First-principles data

* rutile TiO2 (space group P42/mnm), Co on Ti's site, in the growth that favours it most, with chemical potentials relative to the elements of -1.77 eV for Co and -7.76 eV for Ti: r2SCAN with HSE06 band edges (remark: not checked against measurements) charge-state +1 formation energy (EF at the VB maximum) 0.89 eV, charge-state 0 formation energy (EF at the VB maximum) 1.46 eV, charge-state -2 formation energy (EF at the VB maximum) 4.30 eV, energy of defect formation with the Fermi level at the gap centre 0.75 eV
* ordered Ga₀.₈₇₅Al₀.₁₂₅As (space group F4̄3m), point defect Ni_Al, chemically ordered alloy, growth conditions giving the lowest formation energy, Δμ(Ni) = -0.36 eV, Δμ(Al) = -1.02 eV with respect to elemental Ni and Al: r2SCAN with HSE06 band edges (remark: not checked against measurements) charge-state 0 formation energy (EF at the VB maximum) 1.42 eV, charge-state -1 formation energy (EF at the VB maximum) 1.92 eV, charge-state -2 formation energy (EF at the VB maximum) 3.22 eV, energy of defect formation with the Fermi level at the gap centre 1.18 eV
* tetragonal PbTiO3 (space group P4mm), N on O's site, on the 2c site with 2 Ti neighbours at a mean 1.97 Å, in the growth that favours it most, with chemical potentials relative to the elements of -1.03 eV for N and -2.69 eV for O: r2SCAN with HSE06 band edges (remark: not checked against measurements) charge-state +4 formation energy (EF at the VB maximum) 1.66 eV
* CdI2-type hafnium(IV) sulfide, point defect Ba_Hf, under the most favourable growth conditions for the dopant, Δμ_Ba = -5.23 eV and Δμ_Hf = -5.1 eV relative to the elemental phases: r2SCAN+rVV10 with HSE06 band edges (remark: not checked against measurements) charge-state +2 formation energy (EF at the VB maximum) 1.91 eV, charge-state +1 formation energy (EF at the VB maximum) 3.02 eV, charge-state 0 formation energy (EF at the VB maximum) 3.17 eV, energy of defect formation with the Fermi level at the gap centre 3.17 eV
* ordered In₀.₂₅Al₀.₇₅P (space group P4̄3m), point defect Sn_P, chemically ordered alloy, growth conditions giving the lowest formation energy, Δμ(Sn) = 0 eV, Δμ(P) = -0.76 eV with respect to elemental Sn and P: r2SCAN with HSE06 band edges (remark: an unsure finite-size correction; not checked against measurements) charge-state +3 formation energy (EF at the VB maximum) 1.94 eV
* 2H-MoS2 (space group P63/mmc), interstitial Fe, with the pure elements as reservoirs: HSE06 hybrid DFT (remark: a lower state may be missing; a hybrid suits this metal reservoir poorly; not checked against measurements) charge-state +2 formation energy (EF at the VB maximum) 0.19 eV
* Al₃YN₄ (space group Cm), point defect Pd_Y, ordered structure, atoms exchanged with the bulk elements: HSE06 hybrid DFT (remark: a hybrid suits this metal reservoir poorly; not checked against measurements) charge-state -2 formation energy (EF at the VB maximum) 10.17 eV, charge-state -3 formation energy (EF at the VB maximum) 13.84 eV